{"compound": "PtHfSe3Te", "space_group": "#156", "method": "rVV10", "density of electronic states g(E) within roughly 0.2 eV on either side of the Fermi level [states/eV per atom]": 0.173, "G_VRH [GPa]": 22.26, "Young's modulus (Voigt–Reuss–Hill average) [GPa]": 55.79, "elastic tensor component C11 [GPa]": 113.0, "elastic tensor component C12 [GPa]": 31.89, "elastic tensor component C13 [GPa]": 17.80}
{"compound": "Rh6MoTa", "space_group": "#187", "method": "PBEsol", "remark": "without LO-TO splitting", "highest-frequency Γ mode without LO–TO splitting [cm^-1]": 252}
{"compound": "Cu3InPd2", "space_group": "#123", "system": "in the Pd2AgCu3 lattice", "method": "r2SCAN", "product of resistivity and electron mean free path along the c direction [10⁻¹⁶ Ω m²]": 10.10}
{"compound": "MoTiCN", "space_group": "#99", "method": "PBEsol", "density of electronic states g(E) within roughly 0.2 eV on either side of the Fermi level [states/eV per atom]": 0.526, "G_VRH [GPa]": 165.6, "Young's modulus (Voigt–Reuss–Hill average) [GPa]": 423.4, "elastic tensor component C11 [GPa]": 522.0, "elastic tensor component C12 [GPa]": 288.5, "elastic tensor component C13 [GPa]": 158.3}
{"compound": "Pd3AuW2", "space_group": "#25", "method": "PBEsol", "E_f [eV/atom]": -0.01}
{"compound": "ordered NaZnGe0.5Sn0.5", "space_group": "#187", "method": "PBEsol", "elastic tensor component C44 [GPa]": 17.65, "Poisson's ratio (Hill)": 0.234, "polycrystalline P-wave velocity [km s⁻¹]": 3.743, "v_t (polycrystal) [km s⁻¹]": 2.205, "elastic-constant Debye temperature T_D [K]": 265.8}
{"compound": "NiCoB2", "space_group": "#31", "method": "vdW-DF2", "computed VBM–CBM gap [eV]": 0.00}
{"compound": "ordered Hf0.5Ti0.5Pd2Al", "space_group": "#187", "method": "BLYP", "density of electronic states g(E) within roughly 0.2 eV on either side of the Fermi level [states/eV per atom]": 0.705}
{"compound": "Rb2PoBr6", "space_group": "#87", "method": "HSE06", "unit-cell edge length a [Å]": 7.781, "unit-cell parameter c [Å]": 11.46, "density ρ [g/cm³]": 4.114, "mean nearest-neighbour distance [Å]": 2.954}
{"compound": "Cu4NbMg", "space_group": "#216", "method": "r2SCAN", "remark": "without LO-TO splitting", "highest-frequency Γ mode without LO–TO splitting [cm^-1]": 336}
{"compound": "Hf3MgAs4", "space_group": "#221", "method": "WC", "V/N [Å³/atom]": 19.6}
{"compound": "TaNb2N3", "space_group": "R32", "method": "PET-OMAD-S (machine-learned potential)", "bulk modulus B_0 [GPa]": 302}
{"compound": "GeS", "space_group": "P3m1", "system": "+2% biaxial strain in the (0001) plane", "method": "r²SCAN+rVV10", "unit-cell edge length a [Å]": 3.535, "unit-cell parameter c [Å]": 4.430, "density ρ [g/cm³]": 3.626, "mean nearest-neighbour distance [Å]": 2.435, "shortest center-to-vertex distance in the Ge coordination polyhedron [Å]": 2.435, "d_max from Ge to its first coordination shell [Å]": 2.435, "measured": "unstrained GeS (amorphous): density 3.31 g/cm³"}
{"compound": "Al2SrP2", "space_group": "#194", "method": "PET-OMAD-S (machine-learned potential)", "V/N [Å³/atom]": 22.3}
{"compound": "Ba4ClF7", "space_group": "#6", "method": "r2SCAN", "static relative permittivity": 11.9}
{"compound": "Zn4CsP2As", "space_group": "#123", "method": "PBEsol", "G_VRH [GPa]": 26.01, "Young's modulus (Voigt–Reuss–Hill average) [GPa]": 64.68, "elastic tensor component C11 [GPa]": 107.8, "elastic tensor component C12 [GPa]": 14.99, "elastic tensor component C13 [GPa]": 21.51, "elastic tensor component C33 [GPa]": 58.33}
{"compound": "Zr2PS2", "space_group": "#12", "method": "r²SCAN+D3(BJ)", "V/N [Å³/atom]": 20.8}
{"compound": "Bi3SbO2Te4", "space_group": "#8", "system": "in the Bi3SbO2Se4 lattice", "method": "evGW@r²SCAN", "computed minimum vertical band gap [eV]": 0.789}
{"compound": "chalcopyrite Ga0.5Al0.5P", "system": "biaxial ε_∥ = -1.5%, (001) plane", "method": "r2SCAN", "E_strain [meV atom⁻¹]": 4.389, "half-trace of the in-plane stress tensor (compression negative) [GPa]": -2.286}
{"compound": "CaSWO6", "space_group": "P3", "method": "SevenNet-0 (machine-learned potential)", "G_VRH [GPa]": 10.06, "Young's modulus (Voigt–Reuss–Hill average) [GPa]": 28.14, "elastic tensor component C11 [GPa]": 73.02, "elastic tensor component C12 [GPa]": 59.37, "elastic tensor component C13 [GPa]": 30.38, "elastic tensor component C33 [GPa]": 52.36}
{"compound": "MgRhSb", "space_group": "F-43m", "method": "HSE06", "computed VBM–CBM gap [eV]": 0.00}
{"compound": "GaIn2NaCl4", "space_group": "#10", "method": "LDA", "V/N [Å³/atom]": 25.3}
{"compound": "TiAgCuFr2S4", "space_group": "#21", "system": "[010] axis strained uniaxially by +1%", "method": "r2SCAN", "unit-cell edge length a [Å]": 6.071, "unit cell dimension b [Å]": 14.38, "unit-cell parameter c [Å]": 5.702, "density ρ [g/cm³]": 5.295, "mean nearest-neighbour distance [Å]": 2.622, "shortest center-to-vertex distance in the S coordination polyhedron [Å]": 2.287}
{"compound": "Cu4CdCaO6", "space_group": "#25", "method": "PBEsol", "remark": "doubtful", "mean nearest-neighbour distance [Å]": 1.925}